Computed values

(0001)-oriented AlN with OH (θ = 0.75) and H$_{2}$O (θ = 0.25) preadsorbed on separate top Al atoms, plus HCl adsorbed at an areal density of 6.0 × 10¹⁴ cm⁻², lateral cell area of 1.00 nm²
functional: HSE06//r2SCAN+rVV10
remark: a rebuilt layer, which a real surface needn't reach; the polar slab has an unscreened field; the starting surface has a lower form
vacuum level offset between the modified and unmodified surfaces (modified minus unmodified), referenced to the bulk-like region of the slab: 1.28 eV

As_Ga substitutional defect near the HfO$_{2}$/GaAs(110) interface, in GaAs, 4.9 Å off interface 2, lower face (110) of GaAs against HfO$_{2}$, bonded to 4 As
functional: TASK
remark: one site in one model; the same calculation in HSE06 missed its lab check
effective correlation energy U for defect charge q = +1: 0.41 eV
effective correlation energy U for defect charge q = 0: 0.85 eV
effective correlation energy U for defect charge q = -1: -0.53 eV